{"formula": "AgAuGeMgS₄", "sg": "#82", "xc": "DFT (r2SCAN)", "remark": "doubtful: the cell and its end members may not have kept one structure", "ΔE_mix vs. I4̄ MgAg₂GeS₄ and I4̄ MgAu₂GeS₄ [meV atom⁻¹]": -0.607}